First-principles data

Ba3Cr4Sb(PO4)8 (P1); r2SCAN+U; density 3.92 g/cm³; formation energy with respect to competing phases 58 meV/atom
IrCu (R-3m, rhombohedral); DFT (r2SCAN); density 16.21 g/cm³; formation energy with respect to competing phases 85 meV/atom; cohesion energy 5.41 eV per atom; density of states at the Fermi energy 0.96 per eV per atom
BaCdAs2O7 (P-1, triclinic); r2SCAN+rVV10; density 5.38 g/cm³; formation energy with respect to competing phases -8 meV/atom; cohesion energy 4.62 eV per atom
wurtz-stannite Ag2HgGeS4 (Pmn21, orthorhombic); DFT (r2SCAN); density 5.54 g/cm³; formation energy with respect to competing phases -6 meV/atom; cohesion energy 3.03 eV per atom [measured: Ag2HgGeS4 (orthorhombic): density 5.629 g/cm³ (X-ray density)]